First-principles data

Crystal  Space group  Case  Theory  Remark  Result
Ga-Zn-O in the amorphous phase (Ga:Zn at. ratio 1:1)  -  Ga atom (bonded to 4 O; 2.30 Å from the defect) at interstitial H (charge +1; as a hydroxyl; nearest metals Ga at 2.3 Å, Zn at 2.4 Å, Zn at 2.5 Å, Ga at 2.7 Å and Ga at 2.8 Å)  HSE06 on r2SCAN geometries  such values missed their lab check; a learned potential made the glass; the sign means little, as η is near 1  quadrupole coupling C_Q of ⁷¹Ga 13.6 MHz
zinc-blende indium antimonide  F-43m  Ir-for-In substitution  r2SCAN+rVV10 with HSE06 band edges  an unsure finite-size correction; spin-orbit coupling matters here, and is left out; less sure for a partly filled d or f shell; this method missed its lab check  transition level above valence band (+1/0) 0.24 eV; transition level below conduction band (+1/0) 0.12 eV
SiO2/Ge(001) interface  -  added P atom (bonded to 1 O at 1.61 Å and 2 Ge at 2.39 to 2.40 Å; 0.6 Å into the Ge from the interface) at a Ge dangling bond (backed by two Ge and one O) with P in place of the Ge (charge 0; 0.6 Å into the Ge from the interface) in a stack  r2SCAN ΔSCF on HSE06 geometries  atoms' shifts narrowly missed their lab check; one small model of the interface  core-level P 2p3/2 binding energy (from the valence band maximum of Ge, calibrated to one measured line) 130.15 eV
individual Nb adatom on a bare (-111)-oriented monoclinic HfO2 substrate  -  without surface reaction  HSE06+D3(BJ)//r2SCAN+rVV10  the same calculation in r2SCAN+rVV10 missed its lab check; rests on an intact structure that is metastable against reacting with the surface  binding energy against the free atom (positive if bound) 2.72 eV
a-In–Ga–Zn–O with cation ratio In:Ga:Zn = 2:1:2  -  Zn atom (neighbours O at 1.98, 1.99, 2.06 and 2.08 Å; nearest metal Zn at 2.82 Å; 4.18 Å from the defect) at an O vacancy with one H 3.8 Å away (charge 0; as H on metal; the missing O was bonded to 2 In and 1 Zn; the metals nearest to the vacant site are Zn at 1.6 Å, Ga at 1.8 Å, Zn at 2.2 Å, Zn at 3.1 Å and In at 3.1 Å)  r²SCAN  a learned potential made the glass; this form is never the stable one in HSE06  net s spin on the atom (in its PAW sphere) 0.006 electrons; net p spin on the atom (in its PAW sphere) 0.003 electrons; net d spin on the atom (in its PAW sphere) 0.001 electrons
germanium (001) (clean, 2x1 reconstruction)  -  band of the umbrella of SiH3 bonded to Si (one mode per cell) at the reacting site after the step Si2H6(g) → Si2H5* + H* (at neighbouring atoms of two dimers in one row (bare Ge and bare Ge)), cell area 2.6 nm²  r2SCAN+rVV10  not checked against measurements; the product may have lower forms  infrared intensity (per cell, field normal to the surface) 0.7 km/mol
In-Zn-O in the amorphous phase (In:Zn at. ratio 1:2)  -  Zn atom (bonded to 4 O; 2.83 Å from the defect) at an O vacancy holding two H (charge +2; as one H on metal and a hydroxyl; the missing O was bonded to 1 In and 3 Zn; nearest metals Zn at 1.9 Å, Zn at 2.0 Å, In at 2.2 Å, Zn at 2.2 Å and Zn at 2.8 Å)  LAK on r2SCAN geometries  such values missed their lab check; a learned potential made the glass  quadrupole coupling C_Q of ⁶⁷Zn 31.4 MHz
Ga-Zn-O in the amorphous phase (Ga:Zn at. ratio 1:5)  -  Zn atom (bonded to 4 O; 3.22 Å from the defect) at interstitial H (charge -1; as H on metal; nearest metals Zn at 1.7 Å, Ga at 1.8 Å, Zn at 2.2 Å, Zn at 3.0 Å and Zn at 3.1 Å)  r²SCAN  such values missed their lab check; a learned potential made the glass; usually not the lowest form at this charge  quadrupole coupling C_Q of ⁶⁷Zn -22.5 MHz; field-gradient asymmetry η 0.73
oxygen interstitial close to the amorphous Al2O3/amorphous In3GaZn2O8 interface  -  2.7 Å into the amorphous In3GaZn2O8 from interface 1, bonded to 1 In + 1 O + 1 Zn at charge +1, bonded to 2 Ga + 1 In at charge -2  r²SCAN  one site in one model; the defect moves or rebonds away from this site; not converged with the cell's size; the same calculation in HSE06 missed its lab check  effective correlation energy U (charge -1) -0.75 eV
aqueous conversion of [HfCl3(H2O)4]⁺ (pentagonal bipyramidal, singlet) to [HfCl3(H2O)5]⁺ (dodecahedral, singlet)  -  balanced with H2O(l)  ωB97M-V/SMD//B3LYP-D4 with no outer waters  not checked against measurements  standard Gibbs energy change at 25 °C 14.0 kJ/mol
gaseous CF3CN  -  name: trifluoroacetonitrile  binary-encounter-Bethe (BEB) theory on G0W0 levels//ωB97X-D3(BJ)  not checked against measurements  electron energy at the peak of the ionization cross section 109 eV
gas-phase protolysis TaH(NH2)2Cp2 + NH3 → Ta(NH2)3Cp2 + H2  -  -  ωB97X-D3(BJ)  -  Ta-H distance (reacting bond in the first reactant) 1.76 Å; Ta-H Mayer bond order (reacting bond in the first reactant) 0.91; Hirshfeld charge on the Ta in the first reactant 0.50 e; H-N distance (reacting bond in the second reactant) 1.01 Å; H-N Mayer bond order (reacting bond in the second reactant) 1.00
silicon-I  -  Ti interstitial defect, charge 0, spin 1, about C3v symmetry, nucleus: Si with 4 Si at 2.34 to 2.35 Å, 4.52 Å from the atom with the most spin, mean of 6 alike  PBEsol on HSE06 geometries  the ground state is unsure; the isotropic part lacks core polarization  isotropic ²⁹Si hyperfine coupling a -9.18 MHz; axial ²⁹Si hyperfine coupling b (A∥ = a + 2b) -0.11 MHz
reaction MoCp(CO)2(NO)* → Mo(cyclo[CCHCHCHCH])(CO)2(NO)* + H* on Mo(321) precovered with 10.8 H per nm²  -  surface cell area 1.67 nm²  rev-vdW-DF2  this method missed its lab check on clean surfaces' barriers; an adsorbed state may be short-lived  activation barrier from the adsorbed reactant 1.48 eV
ZrN (zirconium nitride)  Fm-3m  migration of the P interstitial, in its stable configuration P displaces N and occupies its site, at the highest-energy transition state for 3D diffusion, P coordinated by 2 N and 2 Zr  r²SCAN  -  vibrational energy ħω of P in the fixed host (lower of two modes across the path) 37 meV; vibrational energy ħω of P in the fixed host (higher of two modes across the path) 86 meV
amorphous Ta40W35Si25 with one Ta atom replaced by V  -  average over sites  r²SCAN  not checked against measurements; a learned potential made the glass; only 2 sites gave a value; sites were chosen for an easy hop of the host's atom  binding energy to a neighbouring Ta vacancy (positive if they attract) -0.21 eV; barrier to hop into a neighbouring Ta vacancy 0.73 eV; activation energy of the vacancy hop relative to Ta's own (barrier difference less binding) 0.00 eV
zinc-blende aluminum phosphide  -  Au interstitial defect  DD-RSH-CAM  -  distance from the Au atom to its nearest neighbour, P (charge +1) 2.40 Å; distance from the Au atom to its nearest neighbour, Al (charge 0) 2.44 Å; distance from the Au atom to its nearest neighbour, Al (charge -1) 2.42 Å
HfZrO4 (HZO)  P21  Ag interstitial defect, ordered alloy  G0W0@r2SCAN + r2SCAN relaxation energies  a lower state may be missing; less sure for a partly filled d or f shell; the carriers may be the host's own; the host's gap may be too narrow; not converged with the cell's size; not checked against measurements  transition level above valence band (+3/+2) 0.77 eV; transition level above valence band (+2/+1) 1.22 eV
protonolysis channel of the gas-phase AlF3 + (CH3)3CNH2 reaction leading to Al((CH3)3CNH)F2 + HF  -  -  collision-limit rate theory on CCSD(T)//ωB97X-D3(BJ)  the same calculation in ωB97M-V missed its lab check on rates; no saddle was found, and the real rate may be far lower; the pair may be trapped as a complex  log10 of an upper bound on the rate constant in cm³ molecule⁻¹ s⁻¹ (100 °C, high-pressure limit) -21.5; log10 of an upper bound on the rate constant in cm³ molecule⁻¹ s⁻¹ (200 °C, high-pressure limit) -19.1; log10 of an upper bound on the rate constant in cm³ molecule⁻¹ s⁻¹ (300 °C, high-pressure limit) -17.6; log10 of an upper bound on the rate constant in cm³ molecule⁻¹ s⁻¹ (400 °C, high-pressure limit) -16.5
bare In0.5Ga0.5As(110)  -  recoil ejection of In from the surface, kick 25° from the outward normal at a random open azimuth to the In atom, which has 3 In-As bonds to the surface and lies 0.71 Å below the highest atom, 1.46 nm² cell at 0 K  RPBE on r2SCAN geometries  not checked against measurements  frozen-atom removal energy (to take neutral In far away with every atom frozen) 4.43 eV
F-43m GaP host with beryllium incorporated at 3.12% of the gallium lattice positions (7.7×10²⁰ cm⁻³)  -  neutral dopants arranged periodically, fixed undoped r2SCAN cell, without spin-orbit interaction  HSE06 on r2SCAN geometries  this method missed its lab check  optical effective mass of the holes 0.453 m_e; unscreened plasma energy 1.53 eV
SiO2 (silica)  P3121  (01-12) facet, α-quartz structure, 16.0 Å slab, relaxed in the 1×1 cell, cut between atomic planes 0.23 Å apart, with O outermost on one side and Si on the other, on the side cut with O outermost, for the O atom 0.12 Å below the outermost atom  r²SCAN  a lower magnetic state may have been missed; may depend on the slab's thickness; the slab may have begun to change phase, so it may depend on the thickness; the clean faces are a reconstruction, which may need heat to form; the indices depend on the axes' setting, which may be turned 180° about c from the usual one  outward displacement from the bulk site -1.04 Å; lateral displacement from the bulk site 0.10 Å; Bader charge -1.62 e; shortest O-Si distance 1.628 Å
an O vacancy with added F near the interface of orthorhombic HfO2(100) on amorphous SiO2  -  0.7 Å into the orthorhombic HfO2 from interface 1  HSE  one site in one model; this method missed its lab check  transition level above valence band of orthorhombic HfO2 (+1/-1) 5.75 eV
amorphous In-Ga oxide (In:Ga = 1:5)  -  O atom (bonded to 3 Ga; 3.47 Å from the defect) at interstitial H (charge -1; as a hydroxyl; nearest metals Ga at 2.4 Å, Ga at 2.7 Å, In at 2.7 Å, Ga at 2.8 Å and In at 3.2 Å)  LAK on r2SCAN geometries  such values missed their lab check; a learned potential made the glass; it may ionize in a larger cell; metals trap two of the electrons, and in HSE06 such forms are almost never as stable as charge +1  quadrupole coupling C_Q of ¹⁷O 5.97 MHz